Computed values

At the rev-vdW-DF2 level, N(CH₃)₂* → CH₃NCH₂* + H* on Si-terminated Mo₃Si(110) with 11.8 Si/nm² preadsorbed (simulation cell of 1.35 nm² in the surface plane) (remark: the barrier may be too low, as DFT didn't follow the whole path) shows a stretched C-H bond length in the TS geometry (bond breaking) of 2.10 Å, an imaginary frequency of the transition state (magnitude, rigid slab) of 68 1/cm, a net atomic Bader charges summed over the adsorbate in the transition state of -0.87 e and a zero-point energy correction to the forward activation energy of -0.15 eV.

According to HSE06, a B atom occupying an Al lattice site adjacent to a Ga atom occupying an Al lattice site (B_Al–Ga_Al) in AlN (charge +1, spin 1/2, about C1 symmetry, nucleus: Al with 4 N at 1.86 to 1.88 Å, 1.88 Å from the atom with the most spin, the lower in isotropic coupling's size of 2 such) has an integrated spin magnetization in the atom's Voronoi volume of 0.000 electrons, a PAW-sphere s spin population of the atom of -0.003 electrons, a site-projected net spin of p character (PAW sphere) of -0.005 electrons and an atomic d spin population ρd (PAW sphere) of 0.005 electrons.

According to rev-vdW-DF2, Si₂H₆* → SiH₃SiH₂* + H* on Ni/Si-terminated NiSi(111) with 1.9 (EtCp) per nm² already adsorbed (simulation cell of 1.54 nm² in the surface plane) (remark: not checked against measurements) has a ΔE_rxn (species adsorbed separately) of -1.27 eV.

At the r2SCAN level, Ru (P63/mmc) (in tension along [2-1-13], other stresses relaxed) shows a minimum phonon frequency over q-points commensurate with a small supercell at a tensile strain of 5% (excluding acoustic modes at Γ, imaginary given as negative) of 1.16 THz.

At the rev-vdW-DF2 level, H2O adsorbed on Si-terminated IrSi(011) (axes b < a < c) precovered with 5.1 OH per nm² (simulation cell of 1.57 nm² in the surface plane) shows a longest intra-adsorbate O-H bond length of 0.99 Å.

At the binary-encounter-Bethe (BEB) theory on G0W0 levels//ωB97X-D3(BJ) level, gaseous Mo(EtCp)2H (name: bis(ethylcyclopentadienyl)hydridomolybdenum) (remark: not checked against measurements) shows a total electron-impact ionization cross section at 50 eV of 43.0 Å², a total electron-impact ionization cross section at 70 eV of 44.6 Å², a total electron-impact ionization cross section at 100 eV of 42.8 Å², a total electron-impact ionization cross section at 200 eV of 33.3 Å², a total electron-impact ionization cross section at 500 eV of 19.3 Å² and a total electron-impact ionization cross section at 1000 eV of 11.6 Å².

At the r2SCAN level, an O atom (neighbours Ga at 1.84 Å (which has 4 O), Ga at 1.92 Å (4 O), Zn at 1.98 Å (3 O); 2.45 Å from the defect) at an O vacancy holding one H (charge +1; as H on metal; the missing O was bonded to 1 Ga and 3 Zn; nearest metals Zn at 1.9 Å, Zn at 1.9 Å, Ga at 2.0 Å, Zn at 2.4 Å and Zn at 3.7 Å) in Ga-Zn-O in the amorphous phase (Ga:Zn at. ratio 1:1) (remark: such values missed their lab check; a learned potential made the glass) shows a C_Q (e²qQ/h) of ¹⁷O of 5.03 MHz and a ηQ of 0.86.

According to HSE06, interstitial N near the interface of SiO2 on Si3N4 (1.1 Å into the amorphous SiO2 from interface 2, bonded to 1 N + 1 Si at charge +1, bonded to 3 Si at charge -3) (remark: one site in one model; a metastable level; includes a wider rearrangement of the stack; the defect moves or rebonds away from this site; not converged with the cell's size; an unsure charge correction; this method missed its lab check) has a trap energy ET − EV for the -2/-3 transition, with respect to the a-Si₃N₄ valence band of 2.15 eV, a thermodynamic transition level (-2/-3), energy below the conduction band minimum of amorphous Si₃N₄ of 2.30 eV, a trap energy ET − EV for the -2/-3 transition, with respect to the a-SiO₂ valence band of 4.48 eV and a thermodynamic transition level (-2/-3), energy below the conduction band minimum of amorphous SiO₂ of 2.99 eV.

According to LAK on r2SCAN geometries, an O atom (bonded to 3 In; 3.25 Å from the defect) at an O vacancy (charge 0; the missing O was bonded to 3 In; nearest metals In at 1.8 Å, In at 1.9 Å, In at 2.4 Å, Zn at 3.0 Å and In at 3.8 Å) in In-Zn-O in the amorphous phase (In:Zn at. ratio 5:1) (remark: such values missed their lab check; a learned potential made the glass) has a C_Q (e²qQ/h) of ¹⁷O of -4.49 MHz.

According to rev-vdW-DF2 on r2SCAN+rVV10 geometries, the reaction Ge-Se + HCl → Ge-Cl + H-Se of one molecule with one Ge-Se bond in a-GeSe₂ (lowest-lying among such bonds considered) (remark: barely checked against measurements; a learned potential made the glass; probably about 0.2 eV too low, to judge by coupled cluster on molecules) has a transition-state energy relative to the gas-phase molecule and pristine glass of 0.14 eV.

At the LDA level, the polar Pca2₁ phase of Hf₀.₅Zr₀.₅O₂ with 6.25 cat.% Al and F on 3.12% of anion sites (stress-free, one SQS (Hf₁₅Zr₁₅Al₂O₆₂F₂), homogeneous switching, polar layers become spacers and spacers become polar) (remark: not checked against measurements) shows an energy difference between the reversed and initial states at fixed dopant positions of 30.0 meV per formula unit and a spontaneous polarisation along c, taken as half the switched charge of 49.0 μC cm⁻².

At the optB86b-vdW on r2SCAN geometries level, Co diffusion via vacancies in cubic AlOs (Pm3̄m) (occupying the Os lattice site, associated with a missing Os atom) (remark: not checked against measurements) shows a solute–vacancy binding enthalpy at 0 K (positive when the pair is bound) of 0.06 eV.

At the harmonic transition-state theory on optB88-vdW//rev-vdW-DF2 level, cleavage of SiH₃Cl* into SiH₂Cl* + H* on a CoSi₂(111) slab terminated by Si and pre-covered by 1.3 diisopropylacetamidinate per nm² (1.49 nm² cell, iPr-amd: N,N'-diisopropylacetamidinate) (remark: the same calculation in rev-vdW-DF2 missed its lab check on clean surfaces' barriers; any barrier to entering the layer is left out; DFT didn't follow the whole path) shows a log10 of the reactive sticking probability at 300 °C, assuming no blocking by the layer of -5.6.

At the r2SCAN with semicore states level, an O atom (bonded to 2 In and 2 Zn at 1.99 to 2.20 Å) in In-Zn-O in the amorphous phase (In:Zn at. ratio 1:2) (melt-quench model no. 5, without defects) (remark: such values missed their lab check; a learned potential made the glass) shows a C_Q (e²qQ/h) of ¹⁷O of -2.00 MHz.

According to r2SCAN, an O atom (bonded to 3 Ga; 2.73 Å from the defect) at an O vacancy with one H 4.1 Å away (charge +1; as H on metal; the missing O was bonded to 3 Ga; the metals nearest to the vacant site are Ga at 2.2 Å, Ga at 2.6 Å, Ga at 2.9 Å, Ga at 3.1 Å and Ga at 3.1 Å) in In-Ga-O in the amorphous phase (In:Ga at. ratio 1:5) (remark: such values missed their lab check; a learned potential made the glass) has a C_Q (e²qQ/h) of ¹⁷O of 6.86 MHz and a ηQ of 0.38.

According to rev-vdW-DF2, the band of the Si-O stretch of O bonded to Ru and Si (one mode per cell) at the reacting site after the step O-Ru(C5H5)* + H2O → O-Ru(OH)* + CpH (earlier: RuCp2 binds at O-H and loses Cp as CpH) on α-cristobalite SiO2(101) with 4.9 single silanols per nm² (1.6 nm² cell) (remark: the product may have lower forms) has an avg. bond length (stretching bonds) of 1.620 Å.

At the r2SCAN level, an Ga atom inserted into amorphous WO₃ (charge state +3, averaged over the lowest-energy site in each cell) (remark: this method missed its lab check; a learned potential made the glass) shows a NN distance around Ga of 1.83 Å.

According to HSE06, a Pb atom occupying a Mo lattice site (Pb_Mo) in 2H-MoSe₂ (remark: this charge state isn't settled) has a shortest Pb–Se separation, defect charge 0 of 2.71 Å, an off-center displacement of Pb (charge state 0) of 0.07 Å, a shortest Pb–Se separation, defect charge -1 of 2.68 Å, an off-center displacement of Pb (charge state -1) of 0.14 Å, a shortest Pb–Se separation, defect charge -2 of 2.69 Å and an off-center displacement of Pb (charge state -2) of 0.19 Å.

At the LDA level, a parallel bilayer of CdI2-type ZnCl2 in AbC AbC stacking (sites lettered from the bottom, anions in capitals) (remark: not checked against measurements) shows an Ev vs. top-surface vacuum level of -7.782 eV and an EC − E_vac,top of -3.333 eV.

According to optB88-vdW on rev-vdW-DF2 geometries, an ordered monolayer of the alcohol C18H38O (R-OH → RO* + ½ H2, R = octadecyl) on adsorbate-free TiN(100) (3.2 × 10¹⁴ molecules/cm², 2 per cell) (remark: not checked against measurements; noisy by about 0.05 eV) has a surface work function prior to functionalisation of 3.20 eV.

According to transition-state theory on rev-vdW-DF2//r2SCAN+rVV10, the etch step *InCl2 + Cl2(g) → *InCl2-Cl + Cl (on 1 As and 1 In), where Cl is shared with In (Cl2 splitting its Cl-Cl bond; once the site has reacted with 2 Cl2) on clean In₀.₅Ga₀.₅As(110) slab (lateral cell area of 1.46 nm²) (remark: not checked against measurements; a barrierless path may exist; a lower path may exist; a surface atom is also pulled from its site; the alloy is an ordered stand-in; the saddle may be that of another motion; this method's largest rise lies between other states) has a common logarithm of the elementary-step rate constant in s⁻¹ at 25 °C, referenced to an intermediate of 8.4, a common logarithm of the elementary-step rate constant in s⁻¹ at 250 °C, referenced to an intermediate of 10.0 and a common logarithm of the elementary-step rate constant in s⁻¹ at 600 °C, referenced to an intermediate of 10.8.

At the ωB97X-D3(BJ) level, the transition state for the protolysis reaction MoF₅ + CH₃CH(CH₃)OH → Mo(CH₃CH(CH₃)O)F₄ + HF in the gas phase (on the doublet potential energy surface) shows a r(Mo–F) for the bond being broken of 2.17 Å, a MBO of the breaking Mo–F bond of 0.43, a r(H–O) for the bond being broken of 1.26 Å, a MBO of the breaking H–O bond of 0.38, a length of the developing molybdenum–oxygen bond of 1.97 Å and a MBO of the forming Mo–O bond of 0.75.

According to HSE06 on r2SCAN+rVV10 geometries, Al-substituted Zn₀.₆₇Mg₀.₃₃O in the rocksalt structure (cation-site occupancy: 8.33% Al, 4.17% compensating vacancies) (zero stress, one Zn₂₆Mg₁₆Al₄O₄₈ special quasirandom structure (SQS)) (remark: this method missed its lab check) has a calculated VBM–CBM gap (counting any defect levels) of 3.76 eV.

At the PBEsol level, a single Ti atom adsorbed on Ag(111) at a biaxial strain of −1.5% (remark: the same calculation in r2SCAN+rVV10 missed its lab check on metal adatoms) shows an adsorption energy referenced to the isolated gas-phase atom (negative if bound) of -3.063 eV.